The reaction GeH3* + H* → GeH2* + H2(g) (elimination from an adsorbed fragment; the group's H leaves with the other site's H) at neighbouring atoms of two dimers in one row (Ge-GeH3 and Ge-H) on otherwise H-passivated Si(001)-2×1 surface (2.36 nm² slab cell) was studied in transition-state theory on rev-vdW-DF2//r2SCAN+rVV10 (remark: not checked against measurements), where its log10 of the rate coefficient for crossing the barrier, in s⁻¹, at 400 °C equals -0.2, its log10 of the rate coefficient for crossing the barrier, in s⁻¹, at 600 °C equals 3.2, its log10 of the rate coefficient for crossing the barrier, in s⁻¹, at 800 °C equals 5.4 and its log10 of the rate coefficient for crossing the barrier, in s⁻¹, at 1000 °C equals 6.9.
The reaction O-SiH2(NHtBu)* + H2O + H2O → O-SiH2(OH)* + tBuNH2 + H2O (co-reactant's ligand exchange; following O-H* + SiH2(NHtBu)2 → O-SiH2(NHtBu)* + tBuNH2; the grafted Si is bonded to one O of the surface) on α-cristobalite SiO2(101) surface with a single-silanol density of 4.9 nm⁻² (1.63 nm² slab cell) was studied in transition-state theory on ωB97M-V//r2SCAN+rVV10 with a CCSD(T) cluster correction (remark: r2SCAN+rVV10 missed its lab check on barriers; a higher saddle may lie on the way; a lower path may exist; the products lie above the transition state), where its log10 k (s⁻¹) for barrier crossing from the adsorbed state, 100 °C equals -2.0, its log10 k (s⁻¹) for barrier crossing from the adsorbed state, 200 °C equals 0.8, its log10 k (s⁻¹) for barrier crossing from the adsorbed state, 300 °C equals 2.6 and its log10 k (s⁻¹) for barrier crossing from the adsorbed state, 400 °C equals 3.9.
Within transition-state theory on r2SCAN+rVV10, the reaction SiH2Cl* → SiHCl* + H* (decomposition of an adsorbed fragment; the group's H moves to a surface Si atom that is three or more bonds from its site, and its Si atom bonds to a surface Si atom that is two bonds from its site) at the two atoms of one dimer (Si-SiH2Cl and Si-Cl) on otherwise clean silicon(001)-2×1, strained by −1.5% in-plane (2.29 nm² slab cell) (remark: this method missed its lab check on barriers; a lower path may exist) is found to have a log10 of the rate coefficient for crossing the barrier, in s⁻¹, at 400 °C of 0.9, a log10 of the rate coefficient for crossing the barrier, in s⁻¹, at 600 °C of 3.5, a log10 of the rate coefficient for crossing the barrier, in s⁻¹, at 800 °C of 5.2 and a log10 of the rate coefficient for crossing the barrier, in s⁻¹, at 1000 °C of 6.3.
The reaction O-TiCl3* + H2O → O-TiCl2(OH)* + HCl (co-reactant's ligand exchange; following O-H* + TiCl4 → O-TiCl3* + HCl; the grafted Ti is bonded to one O and one OH of the surface) on hydroxylated anatase TiO2(001) with 4.7 terminal OH/nm² (1.28 nm² slab cell) was studied in transition-state theory on r2SCAN+rVV10 (remark: this method missed its lab check on barriers; a higher saddle may lie on the way; the barrier may be largely the molecule's release from another site), where its log10 k (s⁻¹) for barrier crossing from the adsorbed state, 400 °C equals 5.5.
Within transition-state theory on rev-vdW-DF2//r2SCAN+rVV10, the reaction N-H* + Zr(NEtMe)4 → N-Zr(NEtMe)3* + HNEtMe (first ligand exchange) on beta-Si3N4 (0001) surface, 6.0 NH2/nm² + 6.0 NH/nm² (1.50 nm² slab cell) (remark: r2SCAN+rVV10 missed its lab check on barriers) is found to have a log10 k (s⁻¹) for barrier crossing from the adsorbed state, 100 °C of 3.5, a log10 k (s⁻¹) for barrier crossing from the adsorbed state, 200 °C of 5.4, a log10 k (s⁻¹) for barrier crossing from the adsorbed state, 300 °C of 6.7 and a log10 k (s⁻¹) for barrier crossing from the adsorbed state, 400 °C of 7.5.